First-principles data

| Compound | Space group | Functional | Remark | Energy of mixing ΔE_mix (reference states: NbNi₂Ga and HfNi₂Ga, both in space group Fm3̄m) [meV/atom] |
|---|---|---|---|---|
| Hf2NbNi6Ga3 | Immm | SevenNet-l3i5 (machine-learned potential) | doubtful: the cell and its end members may not have kept one structure | -4.272 |